Simulation summary

C at the (11-24)[1-100] symmetric tilt boundary in hexagonal close-packed Ru, solute coverage 1.55 atoms/nm² by DFT-r2SCAN (remark: this method missed its lab check) -> strongest-binding-site segregation energy, relative to the most stable site in bulk Ru (negative if bound) -1.43 eV